Relaxed structures from a DFT study of these cases:
- an O vacancy with 2 N in place of 2 O beside it near the interface of orthorhombic Hf0.5Zr0.5O2(100) on amorphous Al2O3
- an O vacancy near the interface of orthorhombic Hf0.5Zr0.5O2(100) on amorphous Al2O3

They can include metastable forms and reference structures, such as a clean host or a free molecule. Learned potentials proposed many of the starting structures, and made any amorphous part.

A periodic cell (Al54Hf25N2O178Zr25, charge +3, net moment 1 μB), relaxed in r2SCAN:
284
Lattice="11.3069 0 0 0.0483 11.343 0 0 0 24.4208" pbc="T T T"
O 7.126 4.015 0.037
O 2.334 5.871 0
O 6.2 1.622 0.087
O 3.633 8.171 0.116
O 7.568 8.66 0.101
O 4.479 10.786 0.101
O 1.4 3.394 0.188
O 4.671 4.506 0.203
O 8.766 6.14 0.223
O 10.066 10.107 0.366
O 8.955 2.163 0.49
O 11.037 6.45 0.469
O 1.784 10.964 0.533
Zr 6.416 11.118 0.931
Zr 1.903 1.618 1.141
Zr 4.143 6.39 1.064
Zr 8.865 4.201 1.177
Zr 11.066 8.454 1.284
Hf 9.86 0.625 1.536
Hf 5.516 3.047 1.452
Hf 1.086 5.025 1.463
Hf 7.523 7.232 1.533
Hf 3.251 9.729 1.456
O 3.779 1.832 1.805
O 8.165 10.937 1.969
O 10.649 4.034 2.079
O 1.539 8.595 2.066
O 5.895 6.189 2.249
O 9.433 7.907 2.422
O 0.391 1.129 2.504
O 2.803 5.626 2.538
O 5.082 10.209 2.473
O 7.29 3.406 2.552
O 6.054 1.217 2.687
O 3.843 8 2.737
O 1.617 3.394 2.793
O 8.343 5.667 2.791
O 10.595 10.215 2.819
O 0.359 6.389 3.078
O 7.085 8.537 3.104
O 2.631 10.952 3.107
O 9.374 1.761 3.209
O 4.867 3.934 3.22
Zr 4.338 0.647 3.711
Zr 8.79 9.669 3.707
Zr 11.129 2.882 3.797
Zr 2.094 7.425 3.789
Zr 6.568 5.13 3.87
Hf 7.537 1.843 4.064
Hf 3.065 4.08 4.12
Hf 9.864 6.366 4.068
Hf 5.303 8.663 4.086
Hf 0.8 10.899 4.091
O 3.153 2.02 4.628
O 0.927 8.861 4.642
O 7.691 11.118 4.618
O 9.978 4.336 4.658
O 5.432 6.624 4.713
O 0.126 1.272 5.136
O 2.392 5.821 5.133
O 9.191 8.094 5.079
O 4.659 10.396 5.121
O 6.917 3.53 5.186
O 5.777 1.309 5.36
O 1.283 3.55 5.409
O 8.072 5.833 5.388
O 3.53 8.132 5.386
O 10.331 10.377 5.406
O 8.825 2.026 5.822
O 4.329 4.3 5.844
O 11.116 6.572 5.8
O 6.602 8.861 5.801
O 2.059 11.08 5.831
Zr 1.925 1.786 6.405
Zr 8.723 4.083 6.406
Zr 4.203 6.374 6.404
Zr 10.977 8.635 6.385
Zr 6.478 10.909 6.376
Hf 9.956 0.616 6.714
Hf 5.469 2.875 6.729
Hf 0.953 5.15 6.709
Hf 7.734 7.428 6.699
Hf 3.231 9.705 6.736
O 3.762 1.718 7.29
O 10.557 4.015 7.307
O 6.047 6.276 7.275
O 1.508 8.588 7.303
O 8.29 10.826 7.299
O 0.424 1.112 7.747
O 2.713 5.663 7.722
O 9.493 7.943 7.733
O 7.224 3.419 7.769
O 5.019 10.211 7.798
O 6.119 1.161 8.031
O 1.588 3.395 8.044
O 8.41 5.669 8.002
O 3.885 7.961 8.019
O 10.613 10.204 8.039
O 9.365 1.792 8.472
O 4.868 3.993 8.497
O 0.368 6.293 8.457
O 7.135 8.533 8.462
O 2.647 10.806 8.509
Zr 4.353 0.6 9.037
Zr 11.078 2.875 9.03
Zr 6.573 5.17 9.008
Zr 2.098 7.404 9.002
Zr 8.795 9.741 9.066
Hf 3.061 4.025 9.345
Hf 9.87 6.382 9.295
Hf 0.784 10.813 9.304
Hf 7.559 1.896 9.381
Hf 5.345 8.628 9.39
O 3.148 1.989 9.916
O 5.392 6.588 9.9
O 0.886 8.794 9.943
O 10.042 4.377 10.003
O 7.719 11.236 9.963
O 0.123 1.196 10.317
O 2.44 5.753 10.25
O 9.275 8.103 10.345
O 6.975 3.611 10.379
O 4.706 10.359 10.491
O 8.046 5.89 10.56
O 5.694 1.39 10.722
O 1.267 3.498 10.719
O 3.488 8.095 10.691
O 10.304 10.408 10.685
O 6.791 8.984 11.018
O 8.861 2.1 11.152
O 11.049 6.603 11.213
O 2.042 10.93 11.195
O 4.342 4.279 11.253
Zr 1.856 1.582 11.513
Zr 4.04 6.3 11.622
Zr 10.997 8.678 11.645
Zr 8.617 4.178 11.653
Zr 6.494 10.958 11.707
Hf 7.829 7.449 11.799
Hf 0.754 5.041 11.914
Hf 9.975 0.699 12.068
Hf 3.353 9.618 12.098
Hf 5.34 2.786 12.243
O 5.914 6.98 12.426
O 3.416 1.946 12.73
O 10.389 4.144 12.705
O 2.285 5.988 12.718
O 8.415 10.825 12.681
O 1.397 8.589 12.835
O 0.364 1.599 12.931
O 7.105 3.538 13.016
O 5.151 9.991 13.129
O 6.204 1.04 13.235
O 8.261 5.938 13.203
N 9.335 8.13 13.219
O 10.853 10.298 13.329
O 3.726 7.732 13.502
O 1.342 3.869 13.84
O 9.412 1.963 13.872
O 2.814 10.467 13.892
Al 10.953 2.955 13.959
Al 5.394 7.5 13.999
Al 2.853 2.867 14.147
O 4.401 3.725 14.126
Al 2.021 7.154 14.094
Al 9.182 9.89 14.068
Al 1.169 9.893 14.265
Al 7.915 2.722 14.354
O 0.258 6.371 14.53
Al 6.493 0.317 14.834
O 5.855 5.951 14.829
Al 10.119 7.386 14.834
Al 7.661 5.686 14.867
Al 4.27 10.033 14.911
O 7.899 10.489 15.216
Al 4.4 5.021 15.27
O 2.738 5.756 15.323
O 1.586 8.414 15.339
O 8.158 4.111 15.441
Al 0.969 4.934 15.43
N 5.607 8.64 15.379
O 7.08 1.782 15.52
O 10.156 9.065 15.529
O 2.291 2.188 15.569
O 10.835 3.816 15.605
O 0.816 10.991 15.682
O 5.065 0.027 15.769
O 8.829 6.661 15.795
Al 1.649 0.959 16.527
O 3.367 9.848 16.458
Al 9.419 3.923 16.711
Al 11.13 9.969 16.708
O 4.413 4.811 17.009
Al 2.294 8.614 16.971
Al 8.313 10.266 16.958
Al 6.239 8.16 17.084
Al 7.361 1.952 17.219
O 9.109 2.287 17.337
O 1.184 5.194 17.254
O 6.663 6.429 17.428
O 7.936 8.63 17.438
O 9.884 10.89 17.494
Al 4.388 10.982 17.459
Al 2.922 5.612 17.577
O 7.337 0.237 17.717
Al 8.601 6.873 17.742
O 2.797 0.568 17.817
O 0.49 1.411 17.792
O 3.147 7.334 17.777
O 6.482 3.215 17.882
Al 5.941 4.836 17.932
O 0.846 9.175 17.891
O 5.363 9.396 17.947
O 9.055 5.064 18.004
Al 10.139 1.173 18.285
O 10.383 7.16 18.258
Al 0.229 5.836 18.619
O 5.095 0.316 18.957
Al 1.684 1.069 19.179
Al 0.097 8.321 19.338
Al 6.916 0.081 19.435
O 3.137 5.331 19.368
O 1.251 6.968 19.513
Al 5.012 9.199 19.632
O 5.875 4.926 19.689
O 8.009 6.794 19.709
O 10.215 2.104 19.825
O 1.709 2.824 19.776
O 10.876 4.726 19.815
Al 3.087 7.222 19.808
O 5.017 7.463 19.888
O 3.241 9.172 19.866
O 8.797 0.166 19.99
Al 9.063 5.101 19.969
O 0.553 11.18 19.988
O 9.862 8.895 20.135
O 4.472 2.817 20.334
O 8.124 3.679 20.319
Al 3.077 3.858 20.293
Al 6.333 6.444 20.35
Al 4.487 1.062 20.424
O 6.817 1.604 20.35
Al 0.113 3.186 20.432
O 6.418 10.02 20.353
O 2.807 0.517 20.492
Al 6.284 3.358 20.473
Al 8.604 1.956 20.643
Al 10.265 10.588 20.653
Al 2.075 10.231 20.751
O 0.854 8.923 20.995
Al 8.923 7.704 21.14
O 9.306 5.975 21.567
O 3.055 7.155 21.837
O 5.021 0.297 21.966
O 2.538 4.287 21.982
O 7.742 8.72 22.024
O 0.228 2.756 22.143
O 6.429 6.261 22.09
Al 6.335 10.301 22.102
O 6.225 3.519 22.283
O 8.73 2.045 22.411
Al 0.273 8.111 22.423
O 2.778 10.097 22.438
O 10.305 10.574 22.407
O 0.468 6.343 22.459
O 5.304 8.902 22.571
Al 2.131 5.892 22.666
Al 3.603 8.556 22.806
Al 1.799 2.97 22.939
O 9.863 7.988 22.86
Al 3.658 0.144 23.093
Al 6.601 7.789 23.113
Al 10.076 5.959 23.232
O 2.726 1.582 23.408
Al 7.29 2.514 23.388
Al 10.185 2.456 23.405
Al 6.037 4.983 23.385
Al 8.849 9.58 23.388
O 7.431 10.867 23.403
O 10.019 4.202 23.774
Al 0.254 10.691 23.801
O 0.787 8.92 23.866
O 11.142 1.104 24.241
O 5.982 6.678 24.36

A periodic cell (Al54Hf25N2O178Zr25, charge +3, net moment 1 μB), relaxed in r2SCAN:
284
Lattice="11.3069 0 0 0.0483 11.343 0 0 0 24.4208" pbc="T T T"
O 7.165 4.028 0.045
O 2.365 5.861 0.007
O 6.213 1.614 0.1
O 3.66 8.15 0.096
O 7.571 8.658 0.124
O 4.509 10.754 0.102
O 1.436 3.388 0.198
O 4.689 4.495 0.215
O 8.819 6.129 0.294
O 10.089 10.113 0.367
O 8.932 2.139 0.466
O 11.09 6.461 0.518
O 1.821 10.967 0.519
Zr 6.432 11.114 0.963
Zr 4.168 6.387 1.081
Zr 1.922 1.615 1.158
Zr 8.878 4.173 1.235
Zr 11.087 8.469 1.297
Hf 9.877 0.623 1.549
Hf 5.522 3.036 1.468
Hf 1.117 5.017 1.484
Hf 3.276 9.715 1.462
Hf 7.544 7.229 1.562
O 3.8 1.823 1.803
O 8.189 10.931 1.969
O 10.678 4.029 2.094
O 1.561 8.591 2.067
O 5.911 6.191 2.264
O 9.463 7.903 2.435
O 0.41 1.125 2.512
O 2.831 5.621 2.547
O 5.104 10.201 2.473
O 7.298 3.398 2.56
O 6.071 1.207 2.692
O 3.863 7.995 2.732
O 1.643 3.387 2.803
O 8.356 5.657 2.817
O 10.614 10.218 2.816
O 0.392 6.371 3.101
O 7.109 8.539 3.11
O 2.65 10.95 3.093
O 9.388 1.783 3.191
O 4.881 3.928 3.225
Zr 4.353 0.643 3.725
Zr 8.816 9.665 3.727
Zr 11.156 2.881 3.817
Zr 2.114 7.422 3.804
Zr 6.576 5.13 3.895
Hf 7.555 1.842 4.078
Hf 3.086 4.08 4.139
Hf 9.892 6.362 4.083
Hf 5.325 8.661 4.097
Hf 0.823 10.898 4.099
O 3.171 2.02 4.628
O 0.948 8.861 4.639
O 7.717 11.125 4.609
O 10.001 4.335 4.661
O 5.451 6.628 4.721
O 0.143 1.27 5.137
O 2.412 5.824 5.145
O 9.213 8.091 5.082
O 4.676 10.394 5.111
O 6.936 3.528 5.191
O 5.794 1.311 5.356
O 1.307 3.55 5.419
O 8.091 5.829 5.391
O 3.552 8.132 5.388
O 10.353 10.374 5.4
O 8.849 2.028 5.81
O 4.357 4.31 5.841
O 11.136 6.573 5.807
O 6.63 8.868 5.782
O 2.084 11.083 5.818
Zr 1.94 1.786 6.421
Zr 8.75 4.086 6.415
Zr 4.217 6.382 6.426
Zr 10.995 8.638 6.398
Zr 6.498 10.912 6.38
Hf 9.972 0.616 6.72
Hf 5.49 2.881 6.736
Hf 0.977 5.156 6.727
Hf 7.755 7.431 6.697
Hf 3.245 9.707 6.742
O 3.779 1.738 7.287
O 10.584 4.028 7.303
O 6.061 6.294 7.279
O 1.526 8.59 7.301
O 8.313 10.825 7.28
O 0.439 1.115 7.744
O 2.738 5.663 7.736
O 9.509 7.947 7.727
O 7.248 3.429 7.763
O 5.032 10.217 7.767
O 6.141 1.167 8.01
O 8.431 5.677 7.991
O 3.895 7.971 8.034
O 10.626 10.206 8.038
O 1.612 3.397 8.055
O 9.392 1.812 8.446
O 7.143 8.543 8.426
O 4.896 4.009 8.491
O 0.392 6.304 8.459
O 2.653 10.836 8.484
Zr 4.375 0.598 9.02
Zr 11.093 2.893 9.042
Zr 6.606 5.189 9.015
Zr 2.096 7.423 9.027
Zr 8.802 9.727 9.067
Hf 9.887 6.383 9.306
Hf 0.793 10.834 9.307
Hf 7.589 1.929 9.362
Hf 3.092 4.043 9.353
Hf 5.376 8.62 9.396
O 3.218 2.01 9.946
O 5.424 6.591 9.929
O 7.747 11.26 9.906
O 10.071 4.39 9.999
O 0.932 8.84 9.965
O 0.146 1.226 10.324
O 2.456 5.759 10.269
O 9.302 8.104 10.328
O 6.994 3.638 10.359
O 4.717 10.352 10.421
O 8.094 5.902 10.544
O 5.753 1.4 10.671
O 1.304 3.514 10.714
O 3.502 8.065 10.688
O 10.286 10.442 10.68
O 6.895 8.994 10.963
O 8.875 2.111 11.114
O 2.047 10.992 11.15
O 11.082 6.647 11.201
O 4.366 4.289 11.254
Zr 1.89 1.638 11.526
Zr 6.572 10.967 11.627
Zr 8.596 4.192 11.68
Zr 4.083 6.29 11.666
Zr 10.902 8.729 11.684
Hf 0.792 5.096 11.881
Hf 7.864 7.427 11.857
Hf 3.188 9.572 12.015
Hf 10.007 0.755 12.071
Hf 5.325 2.717 12.2
O 5.907 7.071 12.466
O 10.432 4.198 12.658
O 2.298 6.05 12.729
O 8.404 10.951 12.707
O 3.409 2.07 12.792
O 1.368 8.659 12.834
O 5.108 9.819 12.753
O 0.406 1.669 12.919
O 7.07 3.346 12.972
O 8.107 5.731 13.126
O 5.964 0.878 13.206
N 9.312 8.227 13.151
O 10.879 10.44 13.322
O 3.684 7.798 13.538
O 9.447 2.036 13.833
O 2.759 10.611 13.81
Al 10.987 3.016 13.9
O 1.373 3.956 13.859
Al 5.376 7.809 13.954
Al 9.204 9.912 14.02
Al 2 7.222 14.1
Al 2.904 3.023 14.202
O 4.41 3.965 14.171
N 5.554 9.661 14.175
Al 7.904 2.667 14.342
Al 1.115 9.987 14.252
O 0.244 6.436 14.508
Al 10.072 7.438 14.695
Al 6.423 0.084 14.781
Al 7.6 5.708 14.81
O 5.833 6.369 14.977
Al 4.016 10.419 14.999
Al 4.394 5.282 15.292
O 1.591 8.51 15.322
O 7.956 10.417 15.264
O 7.117 1.601 15.415
O 8.06 4.096 15.435
Al 0.936 4.998 15.412
O 2.696 5.895 15.389
O 10.842 3.811 15.531
O 10.21 9.071 15.483
O 2.338 2.222 15.572
O 8.802 6.688 15.668
O 0.822 11.048 15.715
O 4.986 0.228 15.893
Al 1.627 1.046 16.548
O 3.349 9.882 16.504
Al 9.437 3.847 16.593
Al 11.122 9.978 16.699
O 4.415 4.951 17.031
Al 2.257 8.637 16.963
Al 8.277 10.179 16.987
Al 7.321 1.863 17.114
O 1.135 5.176 17.245
O 9.068 2.248 17.286
O 6.859 6.231 17.501
Al 8.732 6.801 17.538
O 9.855 10.847 17.526
Al 4.373 11.033 17.485
Al 2.85 5.647 17.598
O 7.941 8.536 17.553
O 7.298 0.185 17.746
O 2.792 0.635 17.841
O 0.458 1.429 17.817
O 6.427 3.11 17.821
O 9.498 5.095 17.793
O 5.397 9.393 17.785
Al 5.932 4.734 17.942
O 3.042 7.376 17.87
Al 6.319 7.909 17.887
O 0.859 9.228 17.913
O 10.363 7.309 18.098
Al 10.099 1.161 18.274
Al 11.237 5.757 18.465
O 5.024 0.082 19.1
Al 1.656 1.076 19.202
Al 11.341 8.308 19.277
O 3.114 5.385 19.409
Al 6.996 0.077 19.481
O 1.04 6.863 19.47
O 5.597 7.645 19.528
Al 5.058 9.392 19.561
O 5.84 4.896 19.702
O 10.2 2.137 19.8
O 1.696 2.843 19.779
O 8.169 6.638 19.818
Al 2.768 7.223 19.823
O 10.811 4.768 19.939
O 3.332 9.078 19.93
O 8.825 0.185 19.997
O 0.556 11.159 20.003
O 9.875 8.87 20.199
O 6.806 1.605 20.337
O 4.449 2.792 20.33
O 8.092 3.691 20.312
Al 3.066 3.876 20.298
Al 9.084 5.096 20.295
Al 0.102 3.204 20.441
Al 6.448 6.381 20.356
O 6.534 10.019 20.382
O 2.786 0.501 20.504
Al 4.462 1.039 20.479
Al 6.251 3.339 20.524
Al 8.607 1.975 20.641
Al 2.094 10.202 20.75
Al 10.275 10.585 20.665
O 0.927 8.85 20.95
Al 8.97 7.679 21.247
O 9.24 5.948 21.829
O 3.055 7.127 21.786
O 5.019 0.265 21.984
O 2.548 4.276 21.993
O 0.238 2.748 22.146
O 6.339 6.246 22.083
O 7.754 8.669 22.064
Al 6.352 10.284 22.122
O 6.24 3.488 22.316
O 8.758 2.076 22.399
Al 0.304 8.122 22.424
O 2.79 10.076 22.433
O 10.352 10.585 22.407
O 0.484 6.348 22.485
O 5.313 8.873 22.54
Al 2.144 5.875 22.683
Al 3.614 8.534 22.784
Al 1.81 2.955 22.948
O 9.906 8.026 22.9
Al 3.656 0.116 23.126
Al 6.597 7.77 23.128
O 2.745 1.571 23.399
Al 7.347 2.501 23.446
Al 10.209 2.452 23.421
Al 6.042 4.962 23.408
Al 10.147 5.945 23.371
Al 8.858 9.574 23.423
O 7.459 10.86 23.399
O 10.084 4.18 23.849
Al 0.282 10.697 23.808
O 0.824 8.928 23.865
O 11.161 1.109 24.26
O 6.026 6.652 24.376

A periodic cell (Al54Hf25N2O178Zr25, charge +4), relaxed in r2SCAN:
284
Lattice="11.3069 0 0 0.0483 11.343 0 0 0 24.4208" pbc="T T T"
O 6.197 1.596 0.088
O 7.11 3.966 0.075
O 3.639 8.192 0.118
O 7.58 8.677 0.081
O 4.51 10.779 0.107
O 1.393 3.413 0.175
O 4.701 4.492 0.213
O 8.635 6.119 0.152
O 10.085 10.097 0.373
O 8.953 2.175 0.476
O 11.137 6.47 0.511
O 1.816 11.003 0.532
Zr 6.421 11.107 0.937
Zr 4.149 6.39 1.044
Zr 1.903 1.652 1.145
Zr 8.865 4.262 1.143
Zr 11.089 8.336 1.247
Hf 5.532 3.048 1.444
Hf 1.073 5.075 1.406
Hf 9.859 0.625 1.532
Hf 7.546 7.218 1.484
Hf 3.24 9.739 1.452
O 3.783 1.822 1.811
O 8.166 10.941 1.974
O 10.644 4.053 2.082
O 1.533 8.625 2.088
O 5.915 6.191 2.228
O 9.422 7.926 2.427
O 0.387 1.144 2.497
O 2.777 5.651 2.531
O 5.068 10.223 2.479
O 7.291 3.42 2.574
O 6.062 1.214 2.694
O 3.845 8.003 2.732
O 1.618 3.393 2.779
O 8.355 5.677 2.783
O 10.56 10.267 2.855
O 0.348 6.427 3.102
O 7.071 8.55 3.092
O 2.62 10.957 3.121
O 9.368 1.767 3.212
O 4.856 3.945 3.214
Zr 4.324 0.657 3.693
Zr 8.77 9.674 3.681
Zr 11.119 2.901 3.762
Zr 6.568 5.137 3.839
Zr 2.088 7.44 3.771
Hf 7.533 1.856 4.054
Hf 3.047 4.095 4.087
Hf 9.851 6.391 4.053
Hf 5.3 8.669 4.059
Hf 0.778 10.908 4.077
O 3.136 2.033 4.628
O 7.687 11.127 4.636
O 9.97 4.355 4.672
O 5.412 6.621 4.709
O 0.917 8.875 4.67
O 0.112 1.286 5.139
O 2.376 5.828 5.134
O 9.179 8.11 5.099
O 4.648 10.399 5.114
O 6.905 3.543 5.199
O 5.762 1.318 5.36
O 1.257 3.567 5.393
O 8.039 5.854 5.37
O 3.51 8.133 5.381
O 10.32 10.389 5.443
O 8.81 2.038 5.838
O 4.309 4.299 5.849
O 11.082 6.584 5.824
O 6.588 8.865 5.8
O 2.046 11.099 5.834
Zr 6.468 10.911 6.348
Zr 1.904 1.804 6.365
Zr 8.71 4.102 6.372
Zr 4.185 6.366 6.367
Zr 10.959 8.647 6.376
Hf 9.938 0.629 6.712
Hf 5.465 2.88 6.709
Hf 0.922 5.155 6.686
Hf 7.727 7.442 6.685
Hf 3.201 9.708 6.693
O 3.746 1.738 7.275
O 10.535 4.012 7.326
O 6.027 6.296 7.3
O 1.482 8.601 7.325
O 8.266 10.857 7.336
O 2.678 5.662 7.723
O 0.407 1.121 7.767
O 7.219 3.416 7.79
O 9.469 7.97 7.781
O 4.975 10.213 7.771
O 6.112 1.158 8.035
O 1.567 3.398 8.026
O 8.426 5.673 7.954
O 3.855 7.92 8.007
O 10.587 10.215 8.074
O 9.35 1.797 8.515
O 4.85 4.016 8.504
O 0.336 6.304 8.473
O 7.109 8.571 8.452
O 2.606 10.814 8.489
Zr 4.317 0.615 8.968
Zr 11.063 2.898 9.012
Zr 6.577 5.149 8.953
Zr 2.067 7.391 8.963
Zr 8.76 9.754 9.063
Hf 3.027 4.036 9.309
Hf 9.828 6.425 9.297
Hf 5.285 8.647 9.331
Hf 0.77 10.866 9.276
Hf 7.54 1.871 9.404
O 3.115 1.99 9.875
O 5.589 6.655 10.02
O 0.848 8.819 9.961
O 10.152 4.419 10.091
O 7.682 11.224 10.052
O 2.392 5.744 10.242
O 0.11 1.224 10.357
O 6.916 3.572 10.436
O 8.067 5.793 10.421
O 9.161 8.117 10.439
O 4.551 10.381 10.439
O 5.602 1.392 10.709
O 1.29 3.48 10.72
O 3.44 8.063 10.678
O 10.227 10.444 10.735
O 6.553 8.985 10.968
O 8.884 2.087 11.184
O 1.946 10.931 11.209
O 4.295 4.288 11.263
O 10.987 6.656 11.262
Zr 1.933 1.599 11.494
Hf 7.4 7.286 11.587
Zr 11.002 8.694 11.569
Zr 6.256 10.926 11.632
Zr 8.612 4.205 11.655
Zr 3.886 6.298 11.674
Hf 0.658 5.007 11.865
Hf 10.126 0.775 12.027
Hf 3.23 9.594 12.098
Hf 5.384 2.857 12.17
O 5.708 6.827 12.524
O 3.488 1.899 12.724
O 2.125 6.023 12.722
O 8.091 10.102 12.742
O 10.364 4.124 12.77
O 0.432 1.603 12.934
O 1.291 8.603 12.889
O 7.132 3.501 13.01
O 8.219 5.971 12.994
N 8.245 8.83 13.087
O 4.989 10.056 13.05
O 6.494 0.912 13.197
O 10.707 10.283 13.356
O 3.644 7.713 13.537
O 1.375 3.837 13.805
O 9.462 1.865 13.858
O 2.756 10.454 13.91
Al 10.984 2.93 13.99
Al 2.905 2.85 14.119
O 4.462 3.691 14.097
Al 5.314 7.421 14.115
Al 1.996 7.085 14.199
Al 7.964 2.671 14.315
Al 1.138 9.858 14.307
Al 9.302 9.794 14.355
Al 7.774 5.691 14.694
O 0.325 6.298 14.827
Al 6.579 0.323 14.87
O 5.946 5.892 14.875
Al 4.308 10.051 14.857
O 8.297 4.116 15.313
Al 4.503 4.938 15.297
O 2.838 5.685 15.303
N 5.659 8.694 15.298
O 8.082 10.632 15.316
O 1.59 8.397 15.41
O 7.077 1.838 15.525
Al 1.103 4.778 15.483
O 2.305 2.278 15.588
O 10.294 8.992 15.621
O 5.089 0.071 15.722
O 10.915 3.721 15.657
O 8.796 6.682 15.745
O 0.816 11.025 15.681
Al 10.485 7.201 15.844
O 3.427 9.86 16.43
Al 1.677 1.005 16.514
Al 9.437 3.91 16.687
Al 11.207 10.042 16.798
O 4.47 4.768 17.039
Al 6.242 8.205 16.988
Al 2.385 8.625 16.994
Al 8.329 10.297 17.067
Al 7.384 1.974 17.222
O 9.133 2.281 17.328
O 1.323 5.091 17.29
O 7.962 8.633 17.413
Al 4.439 11.015 17.433
O 6.63 6.486 17.467
Al 3.017 5.593 17.615
O 10.52 7.037 17.648
O 9.917 10.886 17.568
O 7.343 0.273 17.745
Al 8.48 6.814 17.697
O 2.829 0.58 17.786
O 0.512 1.39 17.794
O 3.206 7.325 17.787
O 6.533 3.245 17.881
O 0.947 9.219 17.924
O 5.412 9.436 17.916
Al 5.994 4.857 17.953
O 8.996 5.049 17.977
Al 10.159 1.2 18.307
Al 0.297 5.854 18.525
O 5.11 0.333 18.965
Al 1.715 1.077 19.173
O 3.186 5.367 19.411
Al 6.925 0.119 19.46
O 1.241 7.001 19.463
Al 0.362 8.503 19.476
Al 5.062 9.227 19.606
O 10.896 4.769 19.721
O 5.944 4.954 19.704
O 8.117 6.806 19.669
O 10.259 2.122 19.835
O 1.737 2.846 19.752
Al 3.172 7.227 19.843
O 3.28 9.194 19.842
O 5.083 7.496 19.89
O 8.832 0.175 19.986
Al 9.093 5.108 19.981
O 0.598 11.121 19.975
O 10.012 8.838 20.075
O 4.517 2.847 20.329
O 8.17 3.686 20.328
Al 3.111 3.868 20.302
Al 6.408 6.48 20.347
Al 4.523 1.097 20.437
O 6.852 1.63 20.361
Al 0.146 3.242 20.418
O 6.458 10.04 20.352
O 2.838 0.557 20.486
Al 6.328 3.387 20.51
Al 8.642 1.973 20.662
Al 10.283 10.595 20.653
Al 2.175 10.273 20.803
O 0.998 8.935 21.095
Al 9.027 7.694 21.16
O 9.372 5.973 21.57
O 3.114 7.169 21.818
O 5.057 0.323 21.968
O 2.57 4.291 21.97
O 7.822 8.716 21.995
O 0.25 2.797 22.127
O 6.522 6.26 22.076
Al 6.365 10.322 22.107
O 6.28 3.52 22.304
O 8.77 2.048 22.416
O 0.522 6.341 22.443
O 2.876 10.124 22.449
O 10.331 10.556 22.395
Al 0.349 8.094 22.485
O 5.367 8.903 22.556
Al 2.183 5.899 22.655
Al 3.67 8.567 22.817
Al 1.819 2.992 22.938
O 9.927 7.984 22.884
Al 3.71 0.183 23.126
Al 6.661 7.782 23.096
Al 10.092 5.992 23.304
O 2.757 1.612 23.403
Al 7.336 2.485 23.43
Al 10.214 2.478 23.414
Al 6.085 4.989 23.406
Al 8.88 9.595 23.396
O 7.47 10.882 23.39
O 10.056 4.224 23.792
Al 0.269 10.693 23.832
O 0.848 8.956 23.885
O 11.152 1.111 24.234
O 5.933 6.697 24.317
O 2.426 5.845 24.387
